DFT results

1. product complex of the gas-phase ligand exchange Ir(acac)(cod) + Al(CH3)3 → Ir(CH3)(cod) + Al(acac)(CH3)2, singlet; acac: acetylacetonate, cod: 1,5-cyclooctadiene: ωB97X-D3(BJ) Ir-O distance (bond that the reaction breaks) 3.42 Å, Ir-O Mayer bond order (bond that the reaction breaks) 0.00, Al-C distance (bond that the reaction breaks) 2.90 Å, Al-C Mayer bond order (bond that the reaction breaks) 0.18, Ir-C distance (bond that the reaction forms) 2.08 Å, Ir-C Mayer bond order (bond that the reaction forms) 0.89